DFT results

We ran GGA-PBEsol on hafnium at the tantalum position in hexagonal TaB₂ (1 of 8 replaced) (remark: doubtful) and found that its substitution energy is -1.14 eV.

We ran r2SCAN+D3(BJ)-ATM on the (010) surface of SrLaO4 (Cm) (10.1 Å film) and found that its density of states within about 0.2 eV of the Fermi level is 1.172 states/eV per atom.

We ran SCAN on a (110)-oriented InAlAsSb surface (Pmn2₁) (11.2 Å thick film) (remark: doubtful: it includes the strain energy of another functional's geometry) and found that its surface energy is 0.53 J/m².

We ran HSE06 on the (100) surface of KAlTi2O6 (C2/c) (8.4 Å film) and found that its calculated smallest direct gap is 2.416 eV.

When Ca substituting for Sr in SrAuAg (Pnma) (1 in 8) is calculated with HSE06, the density of states within about 0.4 eV of the Fermi level is 0.298 states/eV per atom.

We ran r2SCAN+SOC on Ta3WIr4 (Pmmm) and found that its density of states within about 0.4 eV of the Fermi level is 0.618 states/eV per atom.

When neutral gallium on the titanium site (next to 2 Ga, 4 Ir and 8 Ti) in Ti₅IrGa₂ (I4/mmm) (calculated in a cell of 32 atoms) is calculated with r²SCAN, the mean outward shift of the defect site's first shell of neighbours is 0.013 Å and the largest shift of a host atom is 0.280 Å.

We ran r²SCAN on the (100) surface of Ba2PdPH (P21/m) (13.0 Å film) and found that its electron affinity is 1.23 eV.

We ran optB88-vdW on Ta₂Nb₂CN₃ (P-3m1) and found that its calculated band gap is 0.00 eV.

We ran HSE06 on a (110)-oriented Cs₂AgGaCl₆ surface (Fm-3m) (7.2 Å thick film) and found that its ionization potential is 7.39 eV.

We ran r²SCAN on a neutral platinum monovacancy in Fe₂PtPdNi₄ (P4/mmm) (pure-element reservoirs, 32-atom supercell) and found that its formation energy is 2.59 eV.

When In3GaAs2Sb2 (Amm2) is calculated with GAM, the volume is 33.1 Å³ per atom.